Calculated properties

r²SCAN run on zinc-blende CdS (space group F-43m), P on Cd's site finished: distance between P and its nearest neighbor S in the +3 charge state = 2.08 angstrom, distance of the P atom from the lattice site, charge +3 = 0.01 angstrom